Ag7Cu in Cmmm, neutral vacant Cu site, supercell size: 32 atoms by DFT-LDA → average DOS within approximately ±0.4 eV of the Fermi level 0.260 states/eV per atom
GeSi5C6 in Cm by DFT-LDA → average DOS within approximately ±0.4 eV of the Fermi level 0.082 states/eV per atom
L1₂-ordered Pt3Ag by r2SCAN+SOC → average DOS within approximately ±0.4 eV of the Fermi level 0.868 states/eV per atom
Y6GaSn2 in P-62m by DFT (PBEsol) → average DOS within approximately ±0.4 eV of the Fermi level 1.378 states/eV per atom
Ni6AlTe2 in Cm by DFT (PBEsol) → average DOS within approximately ±0.4 eV of the Fermi level 0.766 states/eV per atom
Pd14InSb in P4/mmm by r2SCAN+rVV10 → average DOS within approximately ±0.4 eV of the Fermi level 1.043 states/eV per atom
Sc2Fe3Si in P63/mmc, Ge substituting for Si, 1 in 6 by r2SCAN+rVV10 → average DOS within approximately ±0.4 eV of the Fermi level 0.719 states/eV per atom, DOS spin polarization near E_F -36.37 %, total magnetic moment per cell 31.14 μB, max. atomic spin moment m_s 2.369 μB
CeNi2P2 in I4/mmm, neutral P vacancy, 25-atom cell by DFT (PBEsol) (remark: doubtful: the average over energy may be far from the value at the Fermi level itself, and can even change the other way) → average DOS within approximately ±0.4 eV of the Fermi level 1.581 states/eV per atom
SrIn4Ga3 in P4/mmm, Tl on the Ga site (5-fold site), 1 of 12 replaced by MS0 → average DOS within approximately ±0.4 eV of the Fermi level 0.334 states/eV per atom
RuPdSi4 in R-3m, Al on the Si site (4-fold site), 25% Al doping by DFT (PBEsol) → average DOS within approximately ±0.4 eV of the Fermi level 0.487 states/eV per atom
PtNi3Ge2 in P4mm by hybrid DFT (HSE06) → average DOS within approximately ±0.4 eV of the Fermi level 0.169 states/eV per atom, Hill-averaged shear modulus G_H 52.54 GPa, Hill-averaged Young's modulus 144.6 GPa, C11 236.5 GPa, C12 179.9 GPa, C13 145.6 GPa
gamma′-Cu3Al by DFT (r2SCAN) → average DOS within approximately ±0.4 eV of the Fermi level 0.300 states/eV per atom
Mo3Ir2Cu3 in R32 by HISS → average DOS within approximately ±0.4 eV of the Fermi level 0.482 states/eV per atom
ZrCuAl2 in P4/mmm, Zn on the Al site, 1 of 16 replaced by DFT (PBEsol) → average DOS within approximately ±0.4 eV of the Fermi level 0.433 states/eV per atom
Au2Cu2Sn in I4mm, neutral Sn antisite on the Au site (10-fold site), supercell size: 25 atoms by DFT (r2SCAN) → average DOS within approximately ±0.4 eV of the Fermi level 0.278 states/eV per atom
Rh3S8 in R-3, neutral interstitial S, supercell size: 33 atoms by r2SCAN+rVV10 → average DOS within approximately ±0.4 eV of the Fermi level 0.357 states/eV per atom
LaCoAs2 in P4/nmm, neutral vacant La site, supercell size: 32 atoms by DFT (PBEsol) → average DOS within approximately ±0.4 eV of the Fermi level 0.697 states/eV per atom, DOS spin polarization near E_F 9.61 %, total magnetic moment per cell 2.459 μB, max. atomic spin moment m_s 0.335 μB
Ti2W2C3 in R3m, neutral W-on-Ti antisite (6-fold site), 28-atom cell by hybrid DFT (HSE06) → average DOS within approximately ±0.4 eV of the Fermi level 0.273 states/eV per atom
ZrTi2MoN2 in P2/m by HISS → average DOS within approximately ±0.4 eV of the Fermi level 0.307 states/eV per atom
Ir2Ni in I4/mmm, Au substituting for Ni, 1 in 9 by DFT-LDA → average DOS within approximately ±0.4 eV of the Fermi level 1.277 states/eV per atom
Sc4C2F in R-3m, neutral interstitial F, supercell size: 28 atoms by DFT (PBEsol) (remark: doubtful: the cells may differ in a second way, such as a distortion that only some of them made, so their differences needn't come from the stated change) → average DOS within approximately ±0.4 eV of the Fermi level 0.445 states/eV per atom
La2Pd3CuAl4 in P-4m2 by BEEF-vdW → average DOS within approximately ±0.4 eV of the Fermi level 0.731 states/eV per atom
In in P63/m by BLYP → average DOS within approximately ±0.4 eV of the Fermi level 0.480 states/eV per atom
Sc2SbBi in P63/mmc by SG4 → average DOS within approximately ±0.4 eV of the Fermi level 0.306 states/eV per atom
Ti4Cu3Al in P4mm, Nb substituting for Ti (site 2 of 4), 1 in 16 by DFT (PBEsol) → average DOS within approximately ±0.4 eV of the Fermi level 0.614 states/eV per atom
Sr2AuZn4Ge3 in C222 by OFR2 → average DOS within approximately ±0.4 eV of the Fermi level 0.304 states/eV per atom
TaMnRh6 in P4/mmm, Hf on the Ta site, 1 of 4 replaced by DFT (r2SCAN) → average DOS within approximately ±0.4 eV of the Fermi level 0.918 states/eV per atom, DOS spin polarization near E_F 13.63 %, total magnetic moment per cell 14.45 μB, max. atomic spin moment m_s 3.927 μB
Sn3Ge4C in P3m1, neutral vacant C site, supercell size: 32 atoms by hybrid DFT (HSE06) → average DOS within approximately ±0.4 eV of the Fermi level 0.180 states/eV per atom
Y2AuZn5 in P21/m, Sn on the Zn site (6-fold site), 1 of 20 replaced by SG4 → average DOS within approximately ±0.4 eV of the Fermi level 0.525 states/eV per atom
WPt9In2 in P4/mmm, Pd on the Pt site (site 3 of 4), 1 of 18 replaced by AM05 → average DOS within approximately ±0.4 eV of the Fermi level 0.513 states/eV per atom
V2NiCu in P4/mmm by vdW-DF3-opt1 → average DOS within approximately ±0.4 eV of the Fermi level 1.042 states/eV per atom
Fe2Si in P-3m1 by DFT-LDA → average DOS within approximately ±0.4 eV of the Fermi level 0.813 states/eV per atom, DOS spin polarization near E_F 6.21 %, max. atomic spin moment m_s 2.391 μB